DFT results

InFe2O4 (space group Cm) by HSE06 → maximum absolute local magnetic moment on Fe (atomic-sphere integration) 4.05 Bohr magnetons, maximum absolute local magnetic moment on O (atomic-sphere integration) 0.20 Bohr magnetons
C14H28Cu2O20 (space group P-1) by HSE06 → maximum absolute local magnetic moment on Cu (atomic-sphere integration) 0.79 Bohr magnetons
CrMn2Li3O6 (space group C2/m) by HSE06 → maximum absolute local magnetic moment on Mn (atomic-sphere integration) 3.28 Bohr magnetons, maximum absolute local magnetic moment on Cr (atomic-sphere integration) 2.42 Bohr magnetons
CaVC2O6 (space group R-3) by HSE06 → maximum absolute local magnetic moment on V (atomic-sphere integration) 2.30 Bohr magnetons
FeP4O12 (space group P-1) by HSE06 → maximum absolute local magnetic moment on Fe (atomic-sphere integration) 4.13 Bohr magnetons, maximum absolute local magnetic moment on O (atomic-sphere integration) 0.35 Bohr magnetons
Co2O7C2 (space group C2) by HSE06 → maximum absolute local magnetic moment on Co (atomic-sphere integration) 2.83 Bohr magnetons, maximum absolute local magnetic moment on O (atomic-sphere integration) 0.10 Bohr magnetons
LiNiCO7S (space group P21) by HSE06 → maximum absolute local magnetic moment on Ni (atomic-sphere integration) 1.42 Bohr magnetons, maximum absolute local magnetic moment on O (atomic-sphere integration) 0.17 Bohr magnetons
Han purple (BaCuSi2O6) (space group I41/acd) by HSE06 → maximum absolute local magnetic moment on Cu (atomic-sphere integration) 0.74 Bohr magnetons